First-principles data

We ran r²SCAN on MgAu2F12 in C2/c and found that its distance to the next valence band is 0.00 eV. We ran r²SCAN on double perovskite Sr₂CdTeO₆ and found that its distance to the next valence band is 0.00 eV. When Ba₈P₃NBr₄ in R3̄m is calculated with r2SCAN+rVV10, the distance to the next valence band is 0.00 eV. We ran r²SCAN on ZnAlF₅·2H₂O in Imma and found that its distance to the next valence band is 0.00 eV. We ran r²SCAN on K₂CeUO₆ in Fm3̄m and found that its distance to the next valence band is 0.00 eV. We ran r²SCAN on BaHgF₄ in C2/c and found that its distance to the next valence band is 0.03 eV. When C₂H₁₀As₂N₂O₄ in C2/c is calculated with r2SCAN+rVV10, the distance to the next valence band is 0.03 eV. When potassium lutetium sulfide in P6₃/mmc is calculated with r2SCAN+rVV10, the distance to the next valence band is 0.00 eV. We ran r²SCAN on Na₂ZnBe₂O₄ in C2/m and found that its distance to the next valence band is 1.29 eV. We ran r²SCAN on SrGeN₂ in P2₁/c and found that its distance to the next valence band is 0.00 eV. When CuAl5Se8 in F-43m is calculated with r²SCAN, the distance to the next valence band is 0.00 eV. We ran r²SCAN on CsRbSb₂O₄ in C2 and found that its distance to the next valence band is 0.96 eV. When Bi₅O₇Br in Cmce is calculated with r2SCAN+rVV10, the distance to the next valence band is 0.00 eV. When C₁₃H₁₂ClNO in P1̄ is calculated with r2SCAN+rVV10, the distance to the next valence band is 0.01 eV. We ran r2SCAN+rVV10 on hafnium molybdate in P3̄m1 and found that its distance to the next valence band is 0.00 eV. When K₂TbErTe₄ in P2/m is calculated with r2SCAN+rVV10, the distance to the next valence band is 0.00 eV. When KHg₃F₇ in C2/m is calculated with r²SCAN, the distance to the next valence band is 0.19 eV. We ran r²SCAN on FrRa₂Nb₃O₁₀ in P4/mmm and found that its distance to the next valence band is 0.00 eV. We ran r²SCAN on La₃CuO₂S₃ in Pnma and found that its distance to the next valence band is 0.00 eV. We ran r²SCAN on Nd₂(CN₂)S₂ in C2/m and found that its distance to the next valence band is 0.11 eV. When Tl₂NdBiS₄ in P2/m is calculated with r2SCAN+rVV10, the distance to the next valence band is 1.06 eV. When LaTbS₃ in Pnma is calculated with r²SCAN, the distance to the next valence band is 0.00 eV. We ran r²SCAN on Cs2Ti(BO3)2 in R-3m and found that its distance to the next valence band is 0.48 eV. When BaSrMgP2 in Cmc21 is calculated with r2SCAN+rVV10, the distance to the next valence band is 0.00 eV.